Calculations on Ru4IrRhSi2 (P-4m2) with DFT-PBEsol yield a mean density of states in a window of roughly ±0.2 eV centred on EF of 1.079 states/eV per atom.
With DFT-PBEsol, we obtain for TiNb2CrN4 (R3m) a mean density of states in a window of roughly ±0.2 eV centred on EF of 0.469 states/eV per atom, a spin polarization near the Fermi level of 3.69 % and a largest local magnetic moment (spin contribution) of 1.888 μ_B.
Calculations on Ti2Cu3 (I4/mmm) (+1% biaxial strain in the (001) plane, other dimensions held) with DFT-r2SCAN yield a mean density of states in a window of roughly ±0.2 eV centred on EF of 0.547 states/eV per atom, a spin polarization near the Fermi level of -16.64 % and a largest local magnetic moment (spin contribution) of 0.524 μ_B.
With AM05, we obtain for La2GaTe (Cmcm) a mean density of states in a window of roughly ±0.2 eV centred on EF of 0.780 states/eV per atom.
Calculations on MnAu6Ag2 (C2/m) (-1.2% biaxial strain in the (100) plane) with DFT-HSE06 yield a mean density of states in a window of roughly ±0.2 eV centred on EF of 0.231 states/eV per atom, a spin polarization near the Fermi level of 5.97 % and a largest local magnetic moment (spin contribution) of 4.557 μ_B.
Calculations on ordered Zn0.8Cd0.2S0.6Se0.4 (R3m) with DFT-PBEsol yield a mean density of states in a window of roughly ±0.2 eV centred on EF of 0.215 states/eV per atom.
Calculations on V3Mn4Ge (R-3m) with MS-PBEl (remark: doubtful) yield a mean density of states in a window of roughly ±0.2 eV centred on EF of 0.336 states/eV per atom, a spin polarization near the Fermi level of 43.12 % and a largest local magnetic moment (spin contribution) of 2.953 μ_B.
Calculations on Pd2NiIn (P4/mmm) with DFT-PBEsol yield a mean density of states in a window of roughly ±0.2 eV centred on EF of 0.937 states/eV per atom, a mean Fermi velocity ⟨vF⟩ of 2.778 10⁵ m/s, a spin polarization near the Fermi level of -42.88 %, a Voigt–Reuss–Hill shear modulus of 57.57 GPa, an E_VRH of 155.4 GPa and a second-order elastic constant C11 of 217.7 GPa.
With HSE12, we obtain for RuCo5 (P-62m) (remark: doubtful: the cell isn't fully relaxed) a mean density of states in a window of roughly ±0.2 eV centred on EF of 0.274 states/eV per atom, a spin polarization near the Fermi level of -13.04 % and a largest local magnetic moment (spin contribution) of 2.345 μ_B.
Calculations on VNiGa (P6_3/mmc) with DFT-PBEsol yield a mean density of states in a window of roughly ±0.2 eV centred on EF of 0.973 states/eV per atom, a Voigt–Reuss–Hill shear modulus of 81.00 GPa, an E_VRH of 212.6 GPa, a second-order elastic constant C11 of 338.9 GPa, a second-order elastic constant C12 of 146.0 GPa and a second-order elastic constant C13 of 112.1 GPa.
Calculations on LuIrSi3 (I4mm) with DFT-HSE06 yield a mean density of states in a window of roughly ±0.2 eV centred on EF of 0.187 states/eV per atom.
Calculations on Mn6ZnSn (P-6m2) with DFT-HSE06 (remark: not the ground state) yield a mean density of states in a window of roughly ±0.2 eV centred on EF of 0.485 states/eV per atom, a spin polarization near the Fermi level of -38.60 % and a largest local magnetic moment (spin contribution) of 3.558 μ_B.
Calculations on Mo2Co2Al (Immm) (on the lattice of Ti2Co2Al) with DFT-r2SCAN yield a mean density of states in a window of roughly ±0.2 eV centred on EF of 0.905 states/eV per atom.
Calculations on Al2Ga2N3As (P3m1) (-1.2% uniaxial strain along [0001]) with DFT-HSE06 yield a mean density of states in a window of roughly ±0.2 eV centred on EF of 0.039 states/eV per atom.
Calculations on UV2 (Fd-3m) (+4.5% uniaxial strain along [001]) with PBEsol+SOC yield a mean density of states in a window of roughly ±0.2 eV centred on EF of 1.974 states/eV per atom, an E_strained − E_unstrained of 15.78 meV atom⁻¹ and an axial stress under uniaxial loading (tensile positive) of 6.820 GPa.
Calculations on MnLi3Zn4 (P4/mmm) (on the lattice of MnAg3Zn4) with DFT-PBEsol yield a mean density of states in a window of roughly ±0.2 eV centred on EF of 0.400 states/eV per atom, a spin polarization near the Fermi level of -22.50 %, a largest local magnetic moment (spin contribution) of 2.715 μ_B, a magnetocrystalline anisotropy energy E_MCA (positive favors an easy axis) of 0.059 meV atom⁻¹, a magnetocrystalline anisotropy energy per unit volume (positive values favor an easy axis) of 0.648 MJ/m³ and a μ_orb of the most magnetic element of 0.012 μ_B.
With MVS, we obtain for PtCu2Al3 (P-3m1) a mean density of states in a window of roughly ±0.2 eV centred on EF of 0.191 states/eV per atom.
With DFT-PBEsol, we obtain for Au5Zn (P-62m) a mean density of states in a window of roughly ±0.2 eV centred on EF of 0.280 states/eV per atom.
With r2SCAN+SOC, we obtain for CoV (Pm-3m) (remark: doubtful: the average over energy may be far from the value at the Fermi level itself, and can even change the other way) a mean density of states in a window of roughly ±0.2 eV centred on EF of 0.522 states/eV per atom.
Calculations on Cu2GeSe2Te (Imm2) with DFT-PBEsol yield a mean density of states in a window of roughly ±0.2 eV centred on EF of 0.086 states/eV per atom.
Calculations on L12 TiPt3 (Pm-3m) with OFR2 (remark: doubtful) yield a mean density of states in a window of roughly ±0.2 eV centred on EF of 0.407 states/eV per atom and a mean Fermi velocity ⟨vF⟩ of 2.565 10⁵ m/s.
With DFT-r2SCAN, we obtain for RuB (ruthenium monoboride) (P-6m2) (+1.6% uniaxial strain along [11-20], other dimensions held) a mean density of states in a window of roughly ±0.2 eV centred on EF of 0.275 states/eV per atom, a mean Fermi velocity ⟨vF⟩ of 6.763 10⁵ m/s, an E_strained − E_unstrained of 4.227 meV atom⁻¹ and an axial stress under uniaxial loading (tensile positive) of 8.353 GPa.
With optB86b-vdW, we obtain for Nb2Ni (P4/nmm) a mean density of states in a window of roughly ±0.2 eV centred on EF of 0.991 states/eV per atom.
With DFT-PBEsol, we obtain for Tl2RuCl2Br4 (C2/m) (-2.25% biaxial strain in the (010) plane) a mean density of states in a window of roughly ±0.2 eV centred on EF of 0.536 states/eV per atom, a spin polarization near the Fermi level of -84.76 %, a largest local magnetic moment (spin contribution) of 1.266 μ_B, an E_strained − E_unstrained of 2.745 meV atom⁻¹ and an avg. in-plane stress (+ = tension) of -0.674 GPa.
Calculations on D022 NbAl3 (I4/mmm) (+2% biaxial strain in the (110) plane) with LDA (VWN) yield a mean density of states in a window of roughly ±0.2 eV centred on EF of 0.172 states/eV per atom and a mean Fermi velocity ⟨vF⟩ of 2.832 10⁵ m/s.
Calculations on FePdS2 (P-6m2) (at 8 GPa) with DFT-PBEsol yield a mean density of states in a window of roughly ±0.2 eV centred on EF of 0.834 states/eV per atom.
With DFT (LDA), we obtain for TiCo7 (Fm-3m) (-1.5% biaxial strain in the (001) plane) a mean density of states in a window of roughly ±0.2 eV centred on EF of 1.308 states/eV per atom, a spin polarization near the Fermi level of -29.62 %, a largest local magnetic moment (spin contribution) of 1.279 μ_B, an E_strained − E_unstrained of 4.635 meV atom⁻¹ and an avg. in-plane stress (+ = tension) of -4.638 GPa.
Calculations on ScHf4Tl5 (P4/mmm) with DFT-r2SCAN (remark: doubtful: the cells may be in different spin or electronic states, so their differences needn't come from the stated change) yield a mean density of states in a window of roughly ±0.2 eV centred on EF of 0.661 states/eV per atom.
Calculations on Hf6ZnBi2 (P-62m) with AM05 yield a mean density of states in a window of roughly ±0.2 eV centred on EF of 0.438 states/eV per atom.
Calculations on Cu3Bi (I4/mmm) (on the lattice of Ni3Bi) with DFT-HSE06 (remark: doubtful: it relaxed to a cell whose proportions differ from the given one's by over 8%) yield a mean density of states in a window of roughly ±0.2 eV centred on EF of 0.253 states/eV per atom and a mean Fermi velocity ⟨vF⟩ of 9.408 10⁵ m/s.
Calculations on Zr3Co2Cu (Cmmm) with DFT (LDA) yield a mean density of states in a window of roughly ±0.2 eV centred on EF of 0.975 states/eV per atom.
With DFT-r2SCAN, we obtain for Ba2AlP2 (Cmc21) (remark: doubtful) a mean density of states in a window of roughly ±0.2 eV centred on EF of 0.315 states/eV per atom.